C7H4BrNO (space group P21) / evGW0@r²SCAN / theoretical band gap: 5.46 eV